DFT-HSE06 gives the Mn_Al defect in sapphire (Al2O3) (charge -1, spin 5/2, about C3 symmetry, nucleus: Al with 6 O at 1.90 to 1.93 Å, 2.76 Å from the atom with the most spin) a ²⁷Al CQ of 1.23 MHz, an EFG asymmetry parameter η of 0.00, a ∫(ρ↑ − ρ↓) dV over the atom's Voronoi cell of 0.000 electrons and an integrated p spin density inside the atomic PAW sphere of -0.001 electrons.

PBEsol on HSE06 geometries predicts that the Ge_Al-Ga_Al complex in wurtzite AlN (P6_3mc) (charge 0, spin 1/2, about Cs symmetry, nucleus: Al with 4 N at 1.89 to 1.91 Å, 2.93 Å from the atom with the most spin, mean of 2 alike) (remark: this charge is never the stable one) has a ²⁷Al CQ of -1.66 MHz and a ∫(ρ↑ − ρ↓) dV over the atom's Voronoi cell of 0.023 electrons.